Computed values

Formula, Case, Method, Remark, (+1/-1) charge transition level above the VBM of amorphous Hf₀.₅Zr₀.₅O₂ [eV]
oxygen vacancy with incorporated fluorine near the interface between amorphous Hf₀.₅Zr₀.₅O₂ and the amorphous SiO₂ beneath it, 0.3 Å into the a-Hf₀.₅Zr₀.₅O₂ from interface 1, TASK, one site in one model; includes a wider rearrangement of the stack; its depth differs with its charge; the same calculation in HSE06 missed its lab check, 3.67